DFT results

Task: estimate the DFT (r2SCAN) result for a neutral Cu vacancy in Sr3Au4Cu2 [C2/m] (27-atom cell, from the pure elements).
Answer: defect formation energy 0.1 eV

Task: estimate the DFT-PBEsol result for PtPd9Bi2 [P4/mmm].
Answer: DOS near E<sub>F</sub> (about ±0.4 eV) 0.992 states/eV per atom